monoclinic Hf2PtS3Se3 in Cm, two-dimensional (2D) nanosheet, 2L by optB88-vdW => hole eff. mass (directional harmonic avg.) 0.269 m0
trigonal HgSbP in P3m1 by DFT (r2SCAN) (remark: doubtful: it relaxed to a cell whose proportions differ from the given one's by over 8%) => theoretical band gap Eg 0.00 eV
bixbyite indium sesquioxide by SOGGA11 => formation energy from the elements -1.24 eV atom⁻¹; vs experimental value: formation enthalpy = -927.4 kJ/mol (298 K)
Pd14CuBi in Amm2, neutral Pd vacancy (site 4 of 7), 32-atom cell by r2SCAN+SOC => density of states within about 0.4 eV of the Fermi energy 1.240 states/eV per atom
tetragonal Sr2Ag2NiO2Se2 in I4/mmm by CHGNet 0.3.0 (machine-learned potential) => bulk modulus 58 GPa
orthorhombic W2ReMoSn2 in Cmcm by SevenNet-l3i5 (machine-learned potential) => formation energy from the elements 0.14 eV atom⁻¹
1T-Li2NiO2, (0001) surface, thickness t = 14.8 Å by DFT (PBEsol) => maximum local spin moment 1.520 μB
orthorhombic LiLaGe2 in Pnma, (001) surface, thickness t = 10.8 Å by r2SCAN+SOC => electron work function 3.38 eV
monoclinic CsRbTl2I4 in P2/m by DFT (r2SCAN) => lattice parameter along the a axis 8.973 Å, cell length b 5.172 Å, lattice constant c 8.984 Å
hexagonal Ni3InSn2 in P6/mmm, Ga_In, 1 out of 6 by optB86b-vdW => density of states within about 0.4 eV of the Fermi energy 0.439 states/eV per atom
monoclinic Ca3Ni2Ga3 in C2/m, (010) surface, thickness t = 8.2 Å by HSEsol (remark: doubtful: it includes the strain energy of another functional's geometry) => surface formation energy 1.18 J/m²
orthorhombic Pt3Au in Pmmm, (110) surface, thickness t = 11.4 Å by WC (remark: doubtful: it includes the strain energy of another functional's geometry) => surface formation energy 1.64 J/m²
monoclinic Sr2CaIn2As4 in C2/m by MACE-MPA-0 (machine-learned potential) => bulk modulus 36 GPa
PdZn5 in P-62m by DFT (PBEsol) => density of states within about 0.2 eV of the Fermi energy 0.254 states/eV per atom
MgY2Rh in P4/mmm by r2SCAN+rVV10+SOC => density of states within about 0.4 eV of the Fermi energy 0.700 states/eV per atom
trigonal MoSiGe in P3_212 by optB86b-vdW => longitudinal sound speed in the polycrystalline material 6.851 km s⁻¹, isotropic aggregate VS 4.084 km s⁻¹, Debye temperature from elastic constants 553.0 K